DFT results

| Crystal | System | Method | Remark | Result |
|---|---|---|---|---|
| bare Cu(111) | reaction AlH3(NMe3) → AlH3* + NMe3* (AlH3(NMe3) = trihydrido(trimethylamine)aluminium) at a full inhibitor layer of butanethiol (bound by BuSH → C4H9S* + ½ H2; 6.1 per nm²), 1.48 nm² cell, gas at 10 Pa | transition-state theory on optB88-vdW//r2SCAN+rVV10 | not checked against measurements; a by-product's leaving isn't counted; a higher saddle may lie on the way; an unconfirmed saddle; includes a rearrangement of the surface; other bonds change too; the inhibitors move aside, over an unknown barrier; with estimated vibrations | base-10 logarithm of the per-site net rate in s⁻¹ at 150 °C, assuming no competing reactions -25.2; base-10 logarithm of the per-site net rate in s⁻¹ at 250 °C, assuming no competing reactions -20.4; base-10 logarithm of the per-site net rate in s⁻¹ at 350 °C, assuming no competing reactions -17.1 |
| bare W(110) | MoCl5 adsorbed on a full inhibitor layer of (3-aminopropyl)triethoxysilane (bound by APTES → SiC7H18NO2* + C2H5O*; 1.3 per nm²), less one molecule per cell,, 1.48 nm² cell | optB88-vdW//r2SCAN+rVV10 | not checked against measurements; its electronic state is in doubt | ΔE$_{ads}$ for the molecularly adsorbed state (negative = stable) -6.51 eV |
| a-SiO$_{2}$ (4.1 OH/nm²) | reaction O-H* + Ru(tmm)(CO)3 → O-Ru(CO)3(tmm·H)* (Ru(tmm)(CO)3 = tricarbonyl(trimethylenemethane)ruthenium) at a full inhibitor layer of (dimethylamino)dimethyl(3,3,3-trifluoropropyl)silane (bound by SiMe2(C2H4CF3)(NMe2) + H* → SiC5H10F3* + C2H7N; 2.1 per nm²), less one molecule per cell,, 1.45 nm² cell, gas at 10 Pa | transition-state theory on HSE06-D3(BJ)//r2SCAN+rVV10 | not checked against measurements; one patch of a glass that a learned potential made; the slab has a lower form; with estimated vibrations | Arrhenius activation energy of the reaction from the adsorbed state at 250 °C 1.36 eV; log10 of the surface reaction rate constant relative to the adsorbed state, k in s⁻¹, T = 250 °C -1.0; log10 of the backward rate constant (s⁻¹) at 250 °C 1.6; log10 of the one-way (forward) rate per site in s⁻¹ at 250 °C, with no reverse reaction -8.2 |
| clean Ru(0001) surface | reaction CoCp2 → C10H9Co* + H* (by C-H scission; CoCp2 = bis(cyclopentadienyl)cobalt) at a full inhibitor layer of bis(dimethylamino)dimethylsilane (bound by SiMe2(NMe2)2 → SiC6H17N2* + ½ H2; 1.9 per nm²), less one molecule per cell,, 1.57 nm² cell, gas at 10 Pa | transition-state theory on r2SCAN+rVV10 | not checked against measurements; assumes that the H is carried off; with estimated vibrations | base-10 logarithm of the per-site net rate in s⁻¹ at 150 °C, assuming no competing reactions 4.3; base-10 logarithm of the per-site net rate in s⁻¹ at 250 °C, assuming no competing reactions 4.2; base-10 logarithm of the per-site net rate in s⁻¹ at 350 °C, assuming no competing reactions 4.2 |
| bare tetragonal W2N(001), of the β-Mo2N type versus methylated amorphous SiO2 (a model of SiOCH), with 2.8 Si-CH3 and 1.4 OH per nm² | initial uptake of bis(ethylcyclopentadienyl)ruthenium with no inhibitor, precursor at 10 Pa | transition-state theory on rev-vdW-DF2//r2SCAN+rVV10 (no better than guessing on published processes) | this method missed its lab check on sticking probabilities; first steps on ideal surfaces, not a film's selectivity; one patch of a glass that a learned potential made; the limits are for a further step that takes 1 s or no time; the slab has a lower form; the slab may have a lower form; this approach missed its lab check on selectivity; uptake on SiOCH may be too high; uptake on W2N(001) may be too high | lower-bound log₁₀ uptake-rate ratio, W$_{2}$N(001)/SiOCH, at 150 °C 19.1; upper estimate of the log10 relative uptake rate, W$_{2}$N (001) versus SiOCH, at 150 °C 22.0 |
| clean TiN(100) | reaction C8H17S* + H2 → OctSH + H* at a full inhibitor layer of 1-octanethiol (bound by OctSH → C8H17S* + ½ H2; 5.6 per nm²), 1.78 nm² cell, gas at 10 Pa | transition-state theory on rev-vdW-DF2//r2SCAN+rVV10 | r2SCAN+rVV10 missed its lab check on layers' densities and losses; a higher saddle may lie on the way | base-10 logarithm of the per-site net rate in s⁻¹ at 150 °C, assuming no competing reactions -16.1; base-10 logarithm of the per-site net rate in s⁻¹ at 250 °C, assuming no competing reactions -10.9; base-10 logarithm of the per-site net rate in s⁻¹ at 350 °C, assuming no competing reactions -7.5; base-10 logarithm of the per-site net rate in s⁻¹ at 450 °C, assuming no competing reactions -5.3 |
| a-Al$_{2}$O$_{3}$ (7.2 OH nm⁻²) bearing Ru(chd)(CO)$_{2}$* from Ru(chd)(CO)$_{3}$ → Ru(chd)(CO)$_{2}$* + CO | reaction Ru(chd)(CO)2* + H2 → Ru(chd)(CO)2(H2) (which leaves the surface), 1.11 nm² cell, gas at 10 Pa | transition-state theory on optB88-vdW//r2SCAN+rVV10 | not checked against measurements; one patch of a glass that a learned potential made; the slab has a lower form | E$_{a}$ for desorption of the gaseous product (Arrhenius, 250 °C) 0.84 eV; 250 °C desorption rate constant of the gaseous product, as log10(k/s⁻¹) 9.3 |
| clean Mo(110) surface | MoF6 adsorbed on a full inhibitor layer of butanal (bound by butanal → C4H7O* + ½ H2; 5.9 per nm²), 1.54 nm² cell | transition-state theory on r2SCAN+rVV10 | not checked against measurements; each molecule is taken to wait as the bound ion; the adsorbed precursor is ionized, so this holds only at about one per cell; with estimated vibrations | activation energy for molecular desorption from the Arrhenius equation at 400 °C 1.55 eV; log10 A (s⁻¹), molecular desorption, 400 °C 15.3; log10 of the rate constant for non-dissociative desorption in s⁻¹ at 250 °C 0.4; log10 of the rate constant for non-dissociative desorption in s⁻¹ at 400 °C 3.7; log10 of the rate constant for non-dissociative desorption in s⁻¹ at 550 °C 5.8 |